Calculated properties

crystal & functional & remark & result \\
\hline
Si-substitutional Sn in freestanding ML MoSi$_2$N$_4$ & HSE06 & not checked against measurements & formation energy when neutral (from α-Sn and diamond-structure Si) 4.44 eV \\
2% biaxially tensile-strained free-standing ML 2H-WS$_2$ containing one Cl_S defect & HSE06 & depends on the cell's size; not checked against measurements & ΔH$_f$ of the neutral defect from Cl$_2$ gas and α-S 1.74 eV \\